the tetragonal Rh2LaSbAs (100) surface (P4/nmm) (film thickness 4.4 Å) was studied in DFT (r2SCAN), where its vacuum work function equals 3.87 eV. the hexagonal Zn2CuPdBa4 (11-20) surface (P-6m2) (film thickness 11.2 Å) was studied in vdW-DF3-opt1, where its vacuum work function equals 2.76 eV.